{"formula": "amorphous In-Ga oxide (In:Ga = 1:5)", "case": "Ga atom (bonded to 5 O at 1.88 to 2.00 Å), defect-free, quenched sample 7", "xc": "HSE06 on r2SCAN geometries", "remark": "such values missed their lab check; a learned potential made the glass", "quadrupole coupling C_Q of ⁷¹Ga [MHz]": 4.1}
{"formula": "amorphous-phase Ga₂O₃", "case": "Ga atom (bonded to 4 O; 3.71 Å from the defect) at an O vacancy holding one H (charge -1; as H on metal; the missing O was bonded to 3 Ga; nearest metals Ga at 1.7 Å, Ga at 1.9 Å, Ga at 2.1 Å, Ga at 3.1 Å and Ga at 3.3 Å)", "xc": "HSE06 on r2SCAN geometries", "remark": "such values missed their lab check; a learned potential made the glass; metals trap two of the electrons; includes a lasting rearrangement of the glass", "quadrupole coupling C_Q of ⁷¹Ga [MHz]": -15.8}
{"formula": "amorphous oxide of Ga and Zn in the atomic ratio 5:1", "case": "Ga atom (bonded to 4 O; 3.76 Å from the defect) at an O vacancy holding one H (charge -1; as H on metal; the missing O was bonded to 3 Ga; nearest metals Ga at 1.8 Å, Ga at 1.8 Å, Ga at 1.9 Å, Zn at 3.6 Å and Ga at 3.6 Å)", "xc": "LAK on r2SCAN geometries", "remark": "such values missed their lab check; a learned potential made the glass; metals trap two of the electrons", "quadrupole coupling C_Q of ⁷¹Ga [MHz]": 19.6}
{"formula": "amorphous oxide of Ga and Zn in the atomic ratio 2:1", "case": "Ga atom (bonded to 4 O; to 5 O without the defect; 2.16 Å from the defect) at an O vacancy (charge 0; the missing O was bonded to 3 Ga; nearest metals Ga at 1.4 Å, Ga at 2.2 Å, Ga at 2.8 Å, Zn at 3.3 Å and Ga at 3.3 Å)", "xc": "r2SCAN", "remark": "such values missed their lab check; a learned potential made the glass", "quadrupole coupling C_Q of ⁷¹Ga [MHz]": 9.2, "field-gradient asymmetry η": 0.78}
{"formula": "amorphous In-Ga-Zn oxide (In:Ga:Zn = 1:4:1)", "case": "Ga atom (bonded to 5 O; to 4 O without the defect; 2.74 Å from the defect) at an O vacancy (charge +2; the missing O was bonded to 1 In, 1 Ga and 1 Zn; nearest metals Zn at 2.2 Å, In at 2.4 Å, Ga at 2.7 Å, Ga at 3.2 Å and Ga at 3.8 Å)", "xc": "r2SCAN", "remark": "such values missed their lab check; a learned potential made the glass", "quadrupole coupling C_Q of ⁷¹Ga [MHz]": 23.3, "field-gradient asymmetry η": 0.29}